Computed values

Crystal, Case, Method, Remark, Result
amorphous phase of In-Ga-Zn-O with 2:3:1 cation stoichiometry, "O atom (bonded to 2 In, 1 Ga and 1 Zn at 1.89 to 2.33 Å), defect-free, quenched sample 3", HSE06 on r2SCAN geometries, such values missed their lab check; a learned potential made the glass, electric quadrupole coupling constant C_Q of the O-17 nucleus 3.14 MHz
amorphous Ga-Zn oxide (Ga:Zn = 1:1), "O atom (bonded to 2 Ga and 1 Zn; 3.52 Å from the defect) at interstitial H (charge -1; as H on metal; nearest metals Ga at 1.6 Å, Zn at 2.2 Å, Ga at 2.5 Å, Zn at 2.9 Å and Zn at 3.0 Å)", LAK on r2SCAN geometries, "such values missed their lab check; a learned potential made the glass; usually not the lowest form at this charge; the sign means little, as η is near 1", electric quadrupole coupling constant C_Q of the O-17 nucleus 4.88 MHz
amorphous Ga-Zn-O with Ga:Zn = 5:1, "O atom (neighbours Ga at 1.84 Å (which has 4 O), Ga at 1.98 Å (4 O), Ga at 2.12 Å (5 O), Ga at 2.25 Å (5 O); 2.4 Å from the defect) at an O vacancy holding two H (charge 0; as two H on metals; the missing O was bonded to 3 Ga; nearest metals Ga at 1.7 Å, Ga at 1.9 Å, Ga at 2.1 Å, Zn at 2.9 Å and Ga at 3.0 Å)", LAK on r2SCAN geometries, such values missed their lab check; a learned potential made the glass, electric quadrupole coupling constant C_Q of the O-17 nucleus -3.83 MHz; EFG asymmetry parameter η 0.48
amorphous In-Zn oxide (In:Zn = 2:1), "O atom (bonded to 2 In and 2 Zn at 2.04 to 2.11 Å), defect-free, quenched sample 4", HSE06 on r2SCAN geometries, such values missed their lab check; a learned potential made the glass, electric quadrupole coupling constant C_Q of the O-17 nucleus 2.20 MHz
amorphous In-Zn-O with In:Zn = 1:2, "O atom (bonded to 1 In and 3 Zn; 3.68 Å from the defect) at interstitial H (charge -1; as H on metal; nearest metals Zn at 1.7 Å, Zn at 1.7 Å, Zn at 2.6 Å, Zn at 2.7 Å and Zn at 2.9 Å)", LAK on r2SCAN geometries, such values missed their lab check; a learned potential made the glass; usually not the lowest form at this charge; includes a lasting rearrangement of the glass, electric quadrupole coupling constant C_Q of the O-17 nucleus -1.01 MHz
amorphous In-Ga-O with In:Ga = 1:5, "O atom (bonded to 3 Ga at 1.83 to 1.91 Å) (the higher in coupling of 2 such), defect-free, quenched sample 7", HSE06 on r2SCAN geometries, such values missed their lab check; a learned potential made the glass, electric quadrupole coupling constant C_Q of the O-17 nucleus 5.39 MHz
amorphous Ga-Zn-O with Ga:Zn = 1:2, "O atom (bonded to 1 Ga and 2 Zn; to 1 Ga and 3 Zn without the defect; 3.77 Å from the defect) at an O vacancy with one H 3.8 Å away (charge -1; as H on metal; the missing O was bonded to 2 Ga and 1 Zn; the metals nearest to the vacant site are Zn at 1.7 Å, Ga at 1.8 Å, Zn at 2.1 Å, Zn at 2.4 Å and Zn at 2.8 Å)", LAK on r2SCAN geometries, "such values missed their lab check; a learned potential made the glass; metals trap two of the electrons, and in HSE06 such forms are almost never as stable as charge +1", electric quadrupole coupling constant C_Q of the O-17 nucleus 3.41 MHz
amorphous In2O3 (a-In2O3), "O atom (bonded to 4 In; 3.12 Å from the defect) at an O vacancy holding two H (charge 0; as two H on metals; the missing O was bonded to 4 In; nearest metals In at 2.1 Å, In at 2.2 Å, In at 2.4 Å, In at 2.9 Å and In at 3.9 Å)", LAK on r2SCAN geometries, such values missed their lab check; a learned potential made the glass, electric quadrupole coupling constant C_Q of the O-17 nucleus 3.53 MHz
amorphous phase of In-Ga-Zn-O with 2:1:1 cation stoichiometry, "O atom (bonded to 3 In; 2.99 Å from the defect) at an O vacancy holding two H (charge 0; as two H on metals; the missing O was bonded to 3 In; nearest metals In at 1.9 Å, In at 2.1 Å, In at 2.3 Å, In at 3.1 Å and Ga at 3.4 Å)", HSE06 on r2SCAN geometries, such values missed their lab check; a learned potential made the glass, electric quadrupole coupling constant C_Q of the O-17 nucleus 4.29 MHz
amorphous In-Zn-O with In:Zn = 1:5, "O atom (bonded to 4 Zn at 1.93 to 2.05 Å), defect-free, quenched sample 6", r²SCAN, such values missed their lab check; a learned potential made the glass, electric quadrupole coupling constant C_Q of the O-17 nucleus 2.48 MHz; EFG asymmetry parameter η 0.16
amorphous phase of In-Ga-Zn-O with 4:2:3 cation stoichiometry, "O atom (bonded to 2 In and 2 Ga; 3.37 Å from the defect) at an O vacancy with one H 2.2 Å away (charge -1; as H on metal; the missing O was bonded to 2 In and 2 Ga; the metals nearest to the vacant site are In at 1.5 Å, Zn at 1.7 Å, In at 2.3 Å, Ga at 2.8 Å and Ga at 3.7 Å)", LAK on r2SCAN geometries, "such values missed their lab check; a learned potential made the glass; metals trap two of the electrons, and in HSE06 such forms are almost never as stable as charge +1", electric quadrupole coupling constant C_Q of the O-17 nucleus 2.55 MHz
amorphous phase of In-Ga-Zn-O with 2:1:3 cation stoichiometry, "O atom (bonded to 2 In and 2 Zn; 3.58 Å from the defect) at an O vacancy (charge 0; the missing O was bonded to 1 In and 3 Zn; nearest metals In at 1.4 Å, Zn at 1.9 Å, Zn at 2.0 Å, Zn at 2.2 Å and Zn at 3.2 Å)", r²SCAN, such values missed their lab check; a learned potential made the glass, electric quadrupole coupling constant C_Q of the O-17 nucleus -2.87 MHz; EFG asymmetry parameter η 0.09
amorphous In-Ga-Zn oxide (In:Ga:Zn = 1:3:6), "O atom (bonded to 4 Zn; 3.30 Å from the defect) at an O vacancy (charge 0; the missing O was bonded to 2 Ga and 1 Zn; nearest metals Ga at 1.0 Å, Ga at 2.0 Å, Zn at 2.4 Å, Zn at 3.1 Å and Zn at 3.6 Å)", r²SCAN, such values missed their lab check; a learned potential made the glass, electric quadrupole coupling constant C_Q of the O-17 nucleus -0.89 MHz; EFG asymmetry parameter η 0.34
amorphous Ga-Zn-O with Ga:Zn = 2:1, "O atom (bonded to 3 Ga; 2.88 Å from the defect) at an O vacancy holding one H (charge +1; as H on metal; the missing O was bonded to 2 Ga and 1 Zn; nearest metals Ga at 2.1 Å, Zn at 2.4 Å, Ga at 2.5 Å, Ga at 2.6 Å and Zn at 3.2 Å)", LAK on r2SCAN geometries, such values missed their lab check; a learned potential made the glass, electric quadrupole coupling constant C_Q of the O-17 nucleus 4.26 MHz
amorphous In-Zn-O with In:Zn = 1:3, "O atom (bonded to 4 Zn at 1.88 to 1.98 Å), defect-free, quenched sample 6", r²SCAN, such values missed their lab check; a learned potential made the glass, electric quadrupole coupling constant C_Q of the O-17 nucleus 1.09 MHz; EFG asymmetry parameter η 0.83
amorphous In-Ga-Zn oxide (In:Ga:Zn = 10:1:1), "O atom (bonded to 3 In; 2.20 Å from the defect) at an O vacancy (charge +2; the missing O was bonded to 3 In and 1 Zn; nearest metals In at 2.0 Å, Zn at 2.2 Å, In at 2.2 Å, In at 2.9 Å and Zn at 3.1 Å)", HSE06 on r2SCAN geometries, such values missed their lab check; a learned potential made the glass; includes a lasting rearrangement of the glass, electric quadrupole coupling constant C_Q of the O-17 nucleus 5.82 MHz
amorphous Ga2O3, "O atom (bonded to 3 Ga; 3.68 Å from the defect) at an O vacancy with one H 3.0 Å away (charge -1; as H on metal; the missing O was bonded to 3 Ga; the metals nearest to the vacant site are Ga at 1.0 Å, Ga at 1.8 Å, Ga at 2.5 Å, Ga at 3.0 Å and Ga at 3.2 Å)", HSE06 on r2SCAN geometries, "such values missed their lab check; a learned potential made the glass; metals trap two of the electrons; includes a lasting rearrangement of the glass; the sign means little, as η is near 1", electric quadrupole coupling constant C_Q of the O-17 nucleus 4.55 MHz
amorphous InGaZnO4 (a-InGaZnO4), "O atom (bonded to 2 Ga and 1 Zn; 2.92 Å from the defect) at an O vacancy (charge +2; the missing O was bonded to 4 Zn; nearest metals Zn at 2.3 Å, Zn at 2.4 Å, Zn at 2.4 Å, Zn at 3.3 Å and Zn at 3.4 Å)", LAK on r2SCAN geometries, such values missed their lab check; a learned potential made the glass, electric quadrupole coupling constant C_Q of the O-17 nucleus 4.45 MHz
amorphous phase of In-Ga-Zn-O with 1:4:1 cation stoichiometry, "O atom (bonded to 2 Ga and 1 Zn; 3.66 Å from the defect) at interstitial H (charge +1; as a hydroxyl; nearest metals Ga at 2.3 Å, Ga at 2.4 Å, Zn at 2.5 Å, Zn at 2.6 Å and Ga at 3.1 Å)", HSE06 on r2SCAN geometries, such values missed their lab check; a learned potential made the glass, electric quadrupole coupling constant C_Q of the O-17 nucleus 6.29 MHz
amorphous In-Zn oxide (In:Zn = 5:1), "O atom (bonded to 3 In and 1 Zn; 3.52 Å from the defect) at interstitial H (charge +1; as a hydroxyl; nearest metals Zn at 2.5 Å, In at 2.6 Å, In at 2.6 Å, In at 3.0 Å and Zn at 3.2 Å)", HSE06 on r2SCAN geometries, such values missed their lab check; a learned potential made the glass, electric quadrupole coupling constant C_Q of the O-17 nucleus -3.37 MHz
amorphous Ga-Zn-O with Ga:Zn = 1:5, "O atom (bonded to 3 Zn; 2.73 Å from the defect) at an O vacancy with one H 2.6 Å away (charge -1; as H on metal; the missing O was bonded to 1 Ga and 2 Zn; the metals nearest to the vacant site are Zn at 1.4 Å, Zn at 1.5 Å, Zn at 1.8 Å, Ga at 2.5 Å and Zn at 2.9 Å)", HSE06 on r2SCAN geometries, "such values missed their lab check; a learned potential made the glass; it may ionize in a larger cell; metals trap two of the electrons, and in HSE06 such forms are almost never as stable as charge +1", electric quadrupole coupling constant C_Q of the O-17 nucleus 5.73 MHz
amorphous phase of In-Ga-Zn-O with 3:1:1 cation stoichiometry, "O atom (bonded to 2 In and 1 Zn; 2.40 Å from the defect) at an O vacancy holding one H (charge -1; as H on metal; the missing O was bonded to 2 In and 2 Zn; nearest metals Zn at 1.7 Å, In at 1.9 Å, Zn at 2.2 Å, In at 2.4 Å and Zn at 3.3 Å)", HSE06 on r2SCAN geometries, "such values missed their lab check; a learned potential made the glass; it may ionize in a larger cell; metals trap two of the electrons, and in HSE06 such forms are almost never as stable as charge +1", electric quadrupole coupling constant C_Q of the O-17 nucleus 5.37 MHz
amorphous phase of In-Ga-Zn-O with 2:1:2 cation stoichiometry, "O atom (bonded to 2 In and 2 Zn; 2.63 Å from the defect) at an O vacancy with one H 2.3 Å away (charge -1; as H on metal; the missing O was bonded to 2 In and 1 Zn; the metals nearest to the vacant site are In at 1.6 Å, In at 1.8 Å, Zn at 2.3 Å, Zn at 2.8 Å and Zn at 3.3 Å)", LAK on r2SCAN geometries, "such values missed their lab check; a learned potential made the glass; metals trap two of the electrons, and in HSE06 such forms are almost never as stable as charge +1", electric quadrupole coupling constant C_Q of the O-17 nucleus 1.42 MHz
amorphous In-Ga oxide (In:Ga = 2:1), "O atom (bonded to 3 In and 1 Ga; 3.58 Å from the defect) at interstitial H (charge -1; as a hydroxyl; nearest metals Ga at 2.5 Å, In at 2.6 Å, In at 2.7 Å, Ga at 2.8 Å and In at 3.5 Å)", r²SCAN, "such values missed their lab check; a learned potential made the glass; it may ionize in a larger cell; metals trap two of the electrons, and in HSE06 such forms are almost never as stable as charge +1", electric quadrupole coupling constant C_Q of the O-17 nucleus 3.63 MHz; EFG asymmetry parameter η 0.45